MoRu3Si2 (P4/mmm), (101) surface, 11.0 Å film / DFT (r2SCAN) / work function: 4.34 eV
Ca8Mg2In(100) slab (Imm2, no. 44), 8.2 Å film / DFT (PBEsol) / work function: 3.00 eV